1. Ca2Ni2Al in C2/c, no. 15: r²SCAN closest Ni–Al contact distance 2.43 Å, closest Ca–Ni contact distance 2.95 Å
2. ScIr3B3 in P63/m: r²SCAN closest Ir–B contact distance 2.11 Å, closest Sc–B contact distance 2.56 Å
3. Gd6IrCl10 in P-1, no. 2: r2SCAN+rVV10 closest Gd–Ir contact distance 2.64 Å, closest Gd–Cl contact distance 2.67 Å
4. Mn3Ni2RhAs3 in Amm2, no. 38: r²SCAN closest Ni–As contact distance 2.35 Å, closest Rh–As contact distance 2.47 Å, closest Mn–As contact distance 2.54 Å
5. CaBeB2O5 in P2_1/c, no. 14: r²SCAN closest B–O contact distance 1.35 Å, closest Be–O contact distance 1.60 Å, closest Ca–O contact distance 2.31 Å
6. Ca5Zn2N in Pnma, no. 62: r²SCAN closest Ca–N contact distance 2.36 Å, closest Ca–Zn contact distance 2.97 Å
7. ZrAg2Zn3 in P4/mmm: r²SCAN closest Ag–Zn contact distance 2.72 Å, closest Zr–Zn contact distance 2.91 Å
8. Y6P5Se in C2/m: r²SCAN closest Y–P contact distance 2.78 Å, closest Y–Se contact distance 2.92 Å
9. GaPO4 in R-3, no. 148: r²SCAN closest P–O contact distance 1.51 Å, closest Ga–O contact distance 1.80 Å
10. La2Y7 in P-31m, no. 162: r²SCAN distance between nearest yttrium atoms 3.61 Å, distance between nearest lanthanum atoms 3.66 Å, closest La–Y contact distance 3.66 Å
11. Rb3CaHg2Br9 in P-3m1, no. 164: r2SCAN+rVV10 closest Hg–Br contact distance 2.76 Å, closest Ca–Br contact distance 2.81 Å, closest Rb–Br contact distance 3.89 Å
12. NaY2SbO6 in R3: r²SCAN closest Sb–O contact distance 1.99 Å, closest Y–O contact distance 2.20 Å, closest Na–O contact distance 2.27 Å
13. La12Co7Al in R-3: r²SCAN closest La–Co contact distance 2.33 Å, closest Co–Al contact distance 2.43 Å
14. Sc4Sb2AsTe in P2/m, no. 10: r²SCAN closest Sc–As contact distance 2.79 Å, closest Sc–Sb contact distance 2.86 Å, closest Sc–Te contact distance 2.92 Å
15. Tl5V3Cl12 in P-62m: r2SCAN+U+rVV10 closest V–Cl contact distance 2.43 Å, closest Tl–Cl contact distance 3.13 Å
16. Ni2Pd9Pt in P4/mmm, no. 123: r²SCAN closest Ni–Pd contact distance 2.69 Å, distance between nearest palladium atoms 2.71 Å, closest Pd–Pt contact distance 2.73 Å